First-principles data

[RPBE//rev-vdW-DF2] SiH2Br2/Mo(110) adsorption system (remark: the same calculation in rev-vdW-DF2 missed its lab check; some starts fell apart, so it may be short-lived): adsorption energy (negative if bound) = -1.64 eV, formation energy (against HBr(g), SiH4(g) and H2(g)) = -3.03 eV
[rev-vdW-DF2//r2SCAN+rVV10] RuCpEt(CO)2 adsorbed on Si(100)-(2×1), with one OH and one H on each dimer, and every OH on the same side of the row, adsorbed without dissociation, 0.85/nm² (remark: not checked against measurements): adsorption energy (negative if bound) = -0.61 eV
[RPBE-D3//r2SCAN+rVV10] Sn(NMe2)4 adsorbed on bare rutile SnO2(110), adsorbed without dissociation, 0.78/nm² (remark: not checked against measurements; depends on the slab's thickness): adsorption energy (negative if bound) = -2.37 eV
[rev-vdW-DF2] SiH2I2 on the Si-terminated (10-12) surface of TaSi2 (remark: this method missed its lab check; some starts fell apart, so it may be short-lived): adsorption energy (negative if bound) = -1.16 eV, formation energy (against HI(g), SiH4(g) and H2(g)) = -2.50 eV
[RPBE-D3//r2SCAN+rVV10] SiMe3(OMe) adsorbed on amorphous HfO2 with 6.7 OH per nm², adsorbed without dissociation, 0.84/nm² (remark: not checked against measurements; one small patch, and a learned potential made the glass): adsorption energy (negative if bound) = -1.14 eV
[r2SCAN+rVV10] AlCl3 on an initially clean (110) surface of In0.5Ga0.5As, adsorbed without dissociation, 0.69/nm² (remark: this method missed its lab check; the alloy is an ordered stand-in; counts from the monomer, though the vapour can be largely dimers): adsorption energy (negative if bound) = -2.18 eV
[ωB97M-V//r2SCAN+rVV10] SiH3(NiPr2) on amorphous Al2O3 with 7.2 OH/nm², adsorbed without dissociation, 0.90/nm² (remark: not checked against measurements; one small patch, and a learned potential made the glass; the surface is metastable, as it has a lower form): adsorption energy (negative if bound) = -1.01 eV
[r2SCAN+rVV10//rev-vdW-DF2] Co(iPr-dad)2 adsorbed on Co/Si-terminated CoSi(100), iPr-dad: 1,4-diisopropyl-1,4-diazabutadiene (remark: the same calculation in rev-vdW-DF2 missed its lab check; the energy of spin polarization is rev-vdW-DF2's; an adsorbed state has a lower form, perhaps behind a barrier; the slab's lower magnetic state isn't used): adsorption energy (negative if bound) = -2.12 eV, formation energy (against Co(s), CH4(g), NH3(g) and H2(g)) = 15.73 eV
[rev-vdW-DF2//r2SCAN+rVV10] F2 adsorbed on fluorinated monoclinic ZrO2(-111), with 18.0 F per nm², coverage 0.75 per nm², intact (remark: not checked against measurements; the surface is metastable, as it has a lower form; at best metastable, as a reacted form is lower in r2SCAN+rVV10): adsorption energy (negative if bound) = -0.12 eV
[RPBE//rev-vdW-DF2] cyclo-[CH2CH2CH2CH2CH2] on Si-terminated CoSi2(111) (remark: the same calculation in rev-vdW-DF2 missed its lab check): adsorption energy (negative if bound) = 0.21 eV, formation energy (against CH4(g) and H2(g)) = 4.31 eV
[rev-vdW-DF2//r2SCAN+rVV10] HfCl4 adsorbed on diamond(111), with one H on each top C atom, coverage 1.14 per nm², intact (remark: not checked against measurements): adsorption energy (negative if bound) = -0.34 eV
[ωB97M-V//r2SCAN+rVV10] acetylacetone (enol) adsorbed on Si0.5Ge0.5(100)-(2×1), with one Cl on each dimer atom, adsorbed without dissociation, 0.82/nm² (remark: not checked against measurements; one random arrangement of the alloy): adsorption energy (negative if bound) = -0.42 eV